Computed values

AM05 gives a neutral v_F center (3-fold site) in BaSr₂ZnF₈ (P2/m) (36-atom supercell) a total magnetic moment per cell of 1 Bohr magnetons and a max. atomic spin moment ms of 0.503 Bohr magnetons.
GGA-PBEsol gives a neutral Ca_I center in KCa₂O₆I (R3) (40-atom supercell) a total magnetic moment per cell of 5 Bohr magnetons and a max. atomic spin moment ms of 1.039 Bohr magnetons.
r²SCAN+rVV10 predicts that a Br_O center in CdI2-type NiO₂ (5.56% Br doping) has a total magnetic moment per cell of 1 Bohr magnetons and a max. atomic spin moment ms of 0.290 Bohr magnetons.
GAM predicts that a neutral Se vacancy (next to 1 Cu, 2 Sc and 1 Zr) in ScCuZrSe4 (Imma) (28-atom cell) (remark: doubtful) has a total magnetic moment per cell of 0.423 Bohr magnetons and a max. atomic spin moment ms of 0.098 Bohr magnetons.
GGA-PBEsol predicts that F substituting for O in RaBiO2I (C2/c) (1 in 12) has a total magnetic moment per cell of 1 Bohr magnetons and a max. atomic spin moment ms of 0.132 Bohr magnetons.
r²SCAN gives Ca substituting for Na in NaLa2RuO6 (P21/c) (1 in 4) (remark: not the ground state) a total magnetic moment per cell of 11 Bohr magnetons and a max. atomic spin moment ms of 1.708 Bohr magnetons.
r²SCAN+rVV10 predicts that vanadium at the tin position in Al₂SnO₅ (Cmcm) (substitution level 1/6) has a total magnetic moment per cell of 1 Bohr magnetons and a max. atomic spin moment ms of 0.836 Bohr magnetons.
r²SCAN+rVV10 gives Sb substituting for Se (site 1 of 3) in PdSe6Cl2 (P21/c) (1 in 24) a total magnetic moment per cell of 1 Bohr magnetons and a max. atomic spin moment ms of 0.345 Bohr magnetons.
r²SCAN gives a Mo_V center in B-V₂O₅ (C2/c) (substitution level 1/12) a total magnetic moment per cell of 1 Bohr magnetons and a max. atomic spin moment ms of 0.365 Bohr magnetons.
vdW-DF-cx predicts that a S_F center in CsHgFCl₂ (P2₁/m) (substitution level 1/6) has a total magnetic moment per cell of 1 Bohr magnetons and a max. atomic spin moment ms of 0.710 Bohr magnetons.
AM05 predicts that a Cl_O center (site 4 of 6) in Ca₂LaRuO₆ (Pc) (substitution level 1/24) (remark: not the ground state) has a total magnetic moment per cell of 11 Bohr magnetons and a max. atomic spin moment ms of 1.827 Bohr magnetons.
r²SCAN predicts that a neutral v_Ge center in HfGeSiN₄ (I2₁2₁2₁) (28-atom supercell) (remark: doubtful: the cell, or its vacuum, may be too small for this result) has a total magnetic moment per cell of 2 Bohr magnetons and a max. atomic spin moment ms of 0.503 Bohr magnetons.